Calculated properties

| crystal | symmetry | case | method | remark | result |
|---|---|---|---|---|---|
| Ca₂CuFeO₃S | - | film with its surfaces parallel to the (100) planes, about 8 Å thick, with Co for the outermost Fe | HSE | - | work function 4.35 eV |
| CaYPd₄Al₂ (11-20) surface | No. 187 | 8.6 Å film | r²SCAN | - | surface formation energy 1.30 J m⁻² |
| CdZn₂SeTe₂ | No. 119 | - | LDA | - | harmonic mean of the directional hole effective masses 0.130 mₑ |
| GaAl₅P₃As₃ | No. 6 | neutral point defect P_{As} (site 2 of 3), 24-atom cell, from the pure elements | vdW-DF-C09 | doubtful: it includes the strain energy of another functional's geometry | ΔEf -0.30 eV |
| Ti6Ru5Ir | Immm | (001) surface, 19.4 Å film | MS-PBEl | - | work function 4.40 eV |
| ZrIrSn | P-62c | In substituting for Sn, 1 in 12 | r2SCAN+SOC | - | D(E) averaged from about 0.4 eV below to about 0.4 eV above EF 0.342 states/eV per atom |
| Cs₂ThI₆ (111) surface | No. 225 | 13.7 Å film | GGA-PBEsol | - | surface formation energy 0.04 J m⁻² |
| Sr₆AuN | No. 12 | neutral point defect V_{Sr} (9-fold site), 32-atom cell | r²SCAN | - | D(E) averaged from about 0.4 eV below to about 0.4 eV above EF 0.737 states/eV per atom |
| TaMo₆ | No. 139 | - | r²SCAN | - | average volume per atom 15.9 A^3/atom |
| TiPt₃Te₈ | No. 164 | - | r2SCAN+D3(BJ) | - | D(E) averaged from about 0.4 eV below to about 0.4 eV above EF 0.472 states/eV per atom |
| NaAg2SbBr6 | R3 | neutral Ag vacancy (site 2 of 2), 30-atom cell, from the pure elements | PET-OMat-S+D3(BJ) (machine-learned potential) | - | ΔEf 0.39 eV |
| Ge7Si7C2 | P1 | Sn substituting for Si (site 2 of 7), 1 in 14 | GGA-PBEsol | - | substitution energy E_sub 0.73 eV |